{"formula": "rock-salt SrO", "sg": "Fm-3m", "lab value": "formation enthalpy = -592 kJ/mol (298 K)", "xc": "PBE+D4", "remark": "doubtful: it includes the strain energy of another functional's geometry", "formation energy per atom [eV/atom]": -2.80}
{"formula": "ordered Al0.375In0.125Ga0.5Sb", "sg": "P1", "xc": "revPBE", "remark": "doubtful: it includes the strain energy of another functional's geometry", "mixing energy relative to InGaSb2 and AlGaSb2 in the Cm structure [meV atom⁻¹]": 2.953}
{"formula": "YSc3In4O12", "sg": "R3", "xc": "DFT-PBE", "formation energy per atom [eV/atom]": -2.51}
{"formula": "ordered Si2.5Ge0.5SnC", "sg": "Imm2", "xc": "DFT-r2SCAN", "remark": "doubtful: it includes the strain energy of another functional's geometry", "mixing energy relative to Si5Ge3Sn2 and Si5C3Sn2 in the Imm2 structure [meV atom⁻¹]": -40.49}
{"formula": "(001)-oriented B20 manganese silicide surface", "sg": "P2_13", "case": "4.5 Å thick film", "xc": "DFT-PBEsol", "WF [eV]": 4.48}
{"formula": "(100)-oriented PdAg2 surface", "sg": "C2/m", "case": "4.2 Å thick film", "xc": "DFT-PBEsol", "mean nearest-neighbour distance [Å]": 2.711, "film thickness measured between the outermost atomic centers [Å]": 2.849, "minimum nearest-neighbour distance [Å]": 2.693}
{"formula": "Al7P2As5", "sg": "R3m", "case": "Ge_As (site 4 of 5), substitution level 1/15", "xc": "DFT-r2SCAN", "remark": "doubtful: the moment doesn't fit the electron count, so bands are partly filled on this k-mesh", "net spin magnetic moment per cell [μ_B]": 0.556, "maximum site-projected spin moment [μ_B]": 0.070}
{"formula": "YNbSe4", "sg": "P2/m", "case": "two-dimensional crystal, 1-layer", "xc": "DFT-r2SCAN", "WF [eV]": 5.91}
{"formula": "ordered InAs0.8Sb0.2", "sg": "Cm", "case": "In_As^{0} (site 1 of 4), supercell size: 30 atoms", "xc": "DFT-PBEsol", "average outward displacement of the defect's nearest neighbors [Å]": 0.085, "maximum change in position of a host atom [Å]": 0.104}
{"formula": "lithium indium ditelluride", "sg": "P3m1", "case": "In_Te^{0} (next to 3 In and 1 Li), 36-atom cell, chemical potentials of the pure elements", "xc": "DFT-PBEsol", "E_f [eV]": 1.75}
{"formula": "ordered In0.5Al0.125Ga0.375N", "sg": "Pm", "xc": "DFT-PBE", "Ga–neighbour distance averaged over the 4 closest atoms [Å]": 2.016, "Al–neighbour distance averaged over the 4 closest atoms [Å]": 1.946}
{"formula": "(100)-oriented TaMoN surface", "sg": "P4/nmm", "case": "7.7 Å thick film", "xc": "vdW-DF2", "average DOS within approximately ±0.2 eV of the Fermi level [states/eV per atom]": 0.737}
{"formula": "Li3TlTe3", "sg": "Pm-3m", "xc": "DFT-PBE", "formation energy per atom [eV/atom]": -0.50}
{"formula": "YCu", "sg": "Pm-3m", "case": "neutral Cu vacancy, 32-atom cell, Y-rich", "xc": "PET-MAD-S 1.6 (machine-learned potential)", "E_f [eV]": 0.51}
{"formula": "(001)-oriented anosovite-type tritantalum pentanitride surface", "case": "10.2 Å thick film", "xc": "DFT-PBEsol", "mean nearest-neighbour distance [Å]": 1.950, "film thickness measured between the outermost atomic centers [Å]": 9.025, "minimum nearest-neighbour distance [Å]": 1.843}
{"formula": "(11-20)-oriented WMo2C3 surface", "sg": "P-6m2", "case": "7.2 Å thick film", "xc": "DFT (LDA)", "WF [eV]": 4.70}
{"formula": "Heusler MnAu2Al", "xc": "DFT-PBE", "calculated VBM–CBM gap [eV]": 0.00}
{"formula": "MgSnO2", "sg": "Pm", "case": "Ga_Mg (site 2 of 3), substitution level 1/6", "xc": "PET-OMat-S+D3(BJ) (machine-learned potential)", "remark": "doubtful: it relaxed to a cell whose proportions differ from the given one's by over 8%", "substitution energy E_sub [eV]": 2.75}
{"formula": "ordered Sn0.5Ge0.5Se0.25S0.75", "case": "two-dimensional crystal", "xc": "rev-vdW-DF2", "alloy formation energy referenced to the corresponding SnGeSe2 and SnGeS2 sheets [meV atom⁻¹]": 12.75}
{"formula": "B2 ZnAu", "sg": "Pm-3m", "case": "neutral Au vacancy, 32-atom cell, Au-rich", "xc": "DFT-PBEsol", "E_f [eV]": 0.64}
{"formula": "(100)-oriented VTaO4 surface", "sg": "I-4m2", "case": "5.8 Å thick film", "xc": "r2SCAN+rVV10", "average DOS within approximately ±0.2 eV of the Fermi level [states/eV per atom]": 0.227, "DOS spin polarization near EF [%]": 66.78, "maximum site-projected spin moment [μ_B]": 1.674}
{"formula": "YScAl2O6", "sg": "R3", "xc": "DFT-PBEsol", "remark": "doubtful", "harmonic mean of the directional hole effective masses [m0]": 1.786}
{"formula": "ordered Ga0.5Al0.25In0.25P", "sg": "Pm", "xc": "DFT-PBE", "remark": "doubtful: it includes the strain energy of another functional's geometry", "mixing energy relative to GaAlP2 and GaInP2 in the Pm structure [meV atom⁻¹]": 10.87}
{"formula": "(110)-oriented CsCl-type caesium iodide surface", "case": "12.7 Å thick film", "lab value": "CsI (Pm-3m): electron affinity = 0.1 eV", "xc": "RPBE+D3(BJ)", "electron affinity χ [eV]": 1.23}